Simulation summary

Formula  Symmetry  Functional  Result
Sr4MnRuO8  Cmmm  r2SCAN+U  electron density of states mass 13 m_e; effective density of conduction states at 300 K 1.1e+21 per cm³; distance to the next conduction band of its spin 0.00 eV; hole mass 0.51 m_e; hole density of states mass 1.7 m_e; effective density of valence states at 300 K 5.4e+19 per cm³
Fe2CoSi  Pmmm, no. 47  DFT (r2SCAN)  colour CIELAB (L*) 78; colour CIELAB (a*) 4; colour CIELAB (b*) 2; colour CIELAB (C*) 4